Simulation summary

KTbS2(0001) on top of SrO2(001) / r²SCAN+rVV10 / ideal work of separation (W_sep): 0.22 J/m² / shortest interatomic distance across the interface: 2.60 Å / interfacial dipole: -0.16 eV
Fd-3m C(100) on R-3m CaGa2As2(10-14) / r²SCAN+rVV10 / ideal work of separation (W_sep): 1.46 J/m² / shortest interatomic distance across the interface: 1.97 Å / interfacial dipole: 1.92 eV
V2MoO8(010) on top of La2O2S(0001) / r²SCAN+rVV10 / ideal work of separation (W_sep): 1.57 J/m² / shortest interatomic distance across the interface: 1.83 Å / interfacial dipole: 1.60 eV
Si3Ge(112) [diamond structure (110)] on top of ZnSiAs2(110) / r²SCAN+rVV10 / ideal work of adhesion: 2.45 J/m² / shortest interatomic distance across the interface: 2.34 Å / interfacial dipole: 0.20 eV
Fm-3m PbS(100) on R-3m RbLaSe2(10-11) / r²SCAN+rVV10 / ideal work of separation (W_sep): 0.43 J/m² / shortest interatomic distance across the interface: 2.83 Å / interfacial dipole: 0.66 eV
P-6m2 GaSe(0001) on R-3m SnSb2Te4(0001) / r²SCAN+rVV10 / ideal work of separation (W_sep): 0.22 J/m² / shortest interatomic distance across the interface: 3.74 Å / interfacial dipole: -0.02 eV
MgGeP2(110) on top of SnO2(110) / r²SCAN+rVV10 / ideal work of separation (W_sep): 1.58 J/m² / shortest interatomic distance across the interface: 1.67 Å / interfacial dipole: -1.07 eV
GaP(110) on top of cubic LaAlO3(110) / r²SCAN+rVV10 / ideal work of separation (W_sep): 1.57 J/m² / shortest interatomic distance across the interface: 1.96 Å / interfacial dipole: 1.70 eV
Bi2O2Se(101) on top of SrUO4(01-12) / r²SCAN+rVV10 / ideal work of separation (W_sep): 0.54 J/m² / shortest interatomic distance across the interface: 2.44 Å / interfacial dipole: 0.13 eV
ZrNi3(0001) on top of cubic ZrO2(111) / r²SCAN+rVV10 (remark: this method failed a lab check: work of separation) / ideal work of separation (W_sep): 1.64 J/m²
ZnSnAs2(101) on top of CuInSe2(101), lattice match 2 / r²SCAN+rVV10 / ideal work of adhesion: 0.76 J/m² / shortest interatomic distance across the interface: 2.46 Å / interfacial dipole: -0.20 eV
AlInN2(010) [wurtzite (10-10)] on top of rhombohedral MoS2(0001) / r²SCAN+rVV10 / ideal work of separation (W_sep): 0.70 J/m² / shortest interatomic distance across the interface: 2.76 Å / interfacial dipole: 0.19 eV
YGe3(010) on top of Sb2Se3(100) / r²SCAN+rVV10 (remark: this method failed a lab check: work of separation) / ideal work of separation (W_sep): 1.69 J/m²
ScPt(110) on top of orthorhombic BaTiO3(010) / r²SCAN+rVV10 (remark: this method failed a lab check: work of separation) / ideal work of separation (W_sep): 2.11 J/m²
Hf(0001) on top of Bi(01-12) / r²SCAN+rVV10 / ideal work of separation (W_sep): 2.50 J/m² / shortest interatomic distance across the interface: 3.03 Å / contact potential difference: 0.58 eV
Cmc21 Ag2GeS3(110) on F-43m SiC(110) / r²SCAN+rVV10 / ideal work of separation (W_sep): 2.08 J/m² / shortest interatomic distance across the interface: 1.81 Å / interfacial dipole: 0.17 eV
Ru(0001)–corundum-structured Al2O3(0001) interface / r²SCAN+rVV10 (remark: this method failed a lab check: a work of adhesion's change between two substrates) / separation work: 1.29 J/m² / effective work of adhesion min(W_sep, 2γ_metal): 1.29 J/m² / wetting angle θ: 127 deg
Li(110)–Nb-ended NbB2(0001) interface / r²SCAN+rVV10 / separation work: 2.32 J/m² / effective work of adhesion min(W_sep, 2γ_metal): 1.10 J/m² / wetting angle θ: 0 deg / interfacial separation: 2.49 Å
CaTiSiO5(100) on top of K2PtS2(001) / r²SCAN+rVV10 / ideal work of separation (W_sep): 0.39 J/m² / shortest interatomic distance across the interface: 2.65 Å / interfacial dipole: 1.87 eV
I4/mcm Nb5Si3(110) on R3m GeTe(11-20) / r²SCAN+rVV10 (remark: this method failed a lab check: work of separation) / ideal work of separation (W_sep): 2.65 J/m²
V(110)–MoO2(010) interface / r²SCAN+rVV10 (remark: this method failed its lab check) / separation work: 4.56 J/m² / effective work of adhesion min(W_sep, 2γ_metal): 4.56 J/m² / wetting angle θ: 56 deg
ScAl3(111) on top of ZnO(11-20) / r²SCAN+rVV10 (remark: this method failed a lab check: work of separation) / ideal work of separation (W_sep): 2.02 J/m²
Au(111) on top of Sm2O2Te(103) / r²SCAN+rVV10 (remark: this method failed a lab check: work of separation) / ideal work of separation (W_sep): 1.20 J/m²
Fd-3m TiW(100) [bcc (100)] on P42/mnm SnO2(100) / r²SCAN+rVV10 (remark: this method failed a lab check: work of separation) / ideal work of separation (W_sep): 4.33 J/m²
Zn(0001) on top of CaSb2O6(10-11) / r²SCAN+rVV10 (remark: this method failed a lab check: work of separation) / ideal work of separation (W_sep): 0.90 J/m²
F-43m GaN(110) on P31c Si3N4(10-10) / r²SCAN+rVV10 / ideal work of separation (W_sep): 2.77 J/m² / shortest interatomic distance across the interface: 1.71 Å / interfacial dipole: 0.44 eV
Dy(0001) on top of WSi2(001) / r²SCAN+rVV10 / ideal work of separation (W_sep): 4.08 J/m² / shortest interatomic distance across the interface: 2.80 Å / contact potential difference: -1.32 eV
Ni3Si(110) on top of CuGaO2(01-12) / r²SCAN+rVV10 (remark: this method failed a lab check: work of separation) / ideal work of separation (W_sep): 1.77 J/m²
V2AlC(0001) on top of Fe(110) / r²SCAN+rVV10 / ideal work of separation (W_sep): 5.41 J/m² / shortest interatomic distance across the interface: 2.34 Å / contact potential difference: -0.04 eV
GaSb(111)A on top of Mg4Ta2O9(0001) / r²SCAN+rVV10 / ideal work of separation (W_sep): 0.72 J/m² / shortest interatomic distance across the interface: 2.16 Å / interfacial dipole: 1.61 eV
GeS(100) on top of TiS2(0001) / r²SCAN+rVV10 / ideal work of separation (W_sep): 0.36 J/m² / shortest interatomic distance across the interface: 3.14 Å / interfacial dipole: -0.98 eV
MgV2O6(201) on top of cubic HfO2(111) / r²SCAN+rVV10 / ideal work of separation (W_sep): 1.04 J/m² / shortest interatomic distance across the interface: 1.97 Å / interfacial dipole: 0.77 eV